| Compound | System | Functional | Remark | Result |
|---|---|---|---|---|
| In vacancy near the interface of In0.5Ga0.5As strained in-plane to the InP(001) lattice | distance from interface 1 into In0.5Ga0.5As = 8.1 Å, 4 bonds to As | TASK | one site in one model; the defect moves or rebonds away from this site; the same calculation in HSE06 missed its lab check | effective correlation energy U (charge -1) 0.48 eV |
| substitutional N on the O site near the interface of SiO2 on the polar faces of GaN | 6.0 Å inside the a-SiO2 layer, measured from interface 2 with the N-face (000-1) of GaN, site bonded to 2 Si atoms | DFT-HSE06 | one site in one model; includes a wider rearrangement of the stack; not converged with the cell's size; this method missed its lab check | effective correlation energy U (charge +1) -1.73 eV |